Computed values

[r2SCAN+rVV10] InGeTe2 (R-3m, no. 166): shear modulus = 23 GPa, E-modulus = 60 GPa